| Formula | Symmetry | Functional | Result |
|---|---|---|---|
| Pd6HgTe2 | I4mm, no. 107 | r²SCAN | density 10.61 g/cm³; energy above competing phases 23 meV/atom; cohesive energy 3.58 eV/atom; states at Fermi level 0.58 per eV per atom |
| RbF3 | R-3m | r²SCAN | density 3.59 g/cm³; energy above competing phases -18 meV/atom; cohesive energy 2.41 eV/atom |